At the PET-MAD-S 1.6 (machine-learned potential) level, GaB4N3P2 (R3m) shows an elastic stiffness c44 of 144.1 GPa, a VRH Poisson's ratio of 0.252, a HV (empirical estimate) of 19.59 GPa, a vL (polycrystal) of 10.05 km/s, an isotropic aggregate VS of 5.787 km/s and a Debye temperature from elastic constants of 909.9 K.
At the DFT-LDA level, Fe2ReSi3 (Cmmm) shows an average volume per atom of 13.7 A^3/atom.
At the DFT (r2SCAN) level, PtTi3 (Cmcm) shows a Debye temperature from elastic constants of 230.4 K.
According to DFT (r2SCAN), V5B6 (Cmmm) (+2.4% biaxial strain in the (001) plane) has a maximum distance from V to its first-shell neighbors of 2.374 Å and a relative change in the (001) interplanar spacing of -1.252 %.
At the optB88-vdW level, PtS4Sn (Imma) shows an average volume per atom of 22.5 A^3/atom.
According to r2SCAN+D3(BJ), Hf2SSe5Sn (P3m1) ((0001) plane strained biaxially by -2%) has a theoretical VBM–CBM gap of 0.52 eV.
At the hybrid DFT (HSE06) level, Zr2Ni3 (Cmce) shows a lowest ω_opt(Γ) (< 0 if imaginary) of 41.73 cm^-1.
According to r2SCAN+D4, La2STe2 (R-3m) ((0001) plane strained biaxially by -3%) has an electron effective mass m* of 0.49 m₀.
At the r2SCAN0 level, MgK2SnS4 (P-42m) shows a theoretical Eg^dir of 3.526 eV.
According to MACE-MPA-0 (machine-learned potential), N2SrZr (I-42d) (at 1.5 GPa) has an average volume per atom of 17.4 A^3/atom.
According to HSE06+D3, O2Se (Cc) has a theoretical VBM–CBM gap of 4.62 eV.
At the PET-OMAD-S (machine-learned potential) level, BiScSe5Sn2 (Cmc21) shows a formation energy from the elements of -0.68 eV per atom.
According to r2SCAN50, Cd2PbSe4Zn (Pm) has a theoretical Eg^dir of 4.403 eV.
According to DFT (r2SCAN), Al5CuFeLa (Imm2) has an average volume per atom of 17.3 A^3/atom.
At the PET-OMat-S (machine-learned potential) level, rutile MoO2 (P42/mnm) ((110) plane strained biaxially by +0.75%) shows an E(ε) − E(0) of 2.109 meV per atom and a direction-averaged in-plane stress σip (positive for tension) of 3.752 GPa.
According to DFT (PBEsol), AlLuS4Zn (I-4) has an incompressibility of 29 GPa.
At the DFT (r2SCAN) level, TaPt2Ni (I4/mmm) (+3% uniaxial strain along [001]) shows a N(E) within ~0.2 eV of EF of 0.393 states/eV per atom, an average Fermi velocity of 5.262 10⁵ m/s, an E(ε) − E(0) of 10.25 meV per atom and a uniaxial tensile stress (negative in compression) of 7.773 GPa.
At the PET-OMat-S (machine-learned potential) level, Al2As2Ca (R-3m) shows an incompressibility of 57 GPa.
At the PET-OMAD-S (machine-learned potential) level, Cd2OTe (I-42d) (-0.75% biaxial strain in the (100) plane) shows an E(ε) − E(0) of 0.409 meV per atom and a direction-averaged in-plane stress σip (positive for tension) of -0.338 GPa.
At the DFT (r2SCAN) level, Ag2LiPt9 (P-3m1) ((0001) plane strained biaxially by +1.6%) shows a relative change in the (0001) interplanar spacing of -1.508 %.
At the rev-vdW-DF2 level, NbSnS3Se (Pm) shows a N(E) within ~0.2 eV of EF of 0.408 states/eV per atom.
At the DFT (PBEsol) level, CdMg2Te4Zn (I-42m) ((001) plane strained biaxially by +2%) shows a harmonic mean of the directional hole effective masses of 0.301 m₀, an E(ε) − E(0) of 3.058 meV per atom and a direction-averaged in-plane stress σip (positive for tension) of 0.771 GPa.
At the DFT (PBEsol) level, Al10Cu2PtRh3 (Amm2) shows a formation energy from the elements of -0.59 eV per atom.
According to EAM (force field), FeNi7 (P-6m2) has an average volume per atom of 11.1 A^3/atom.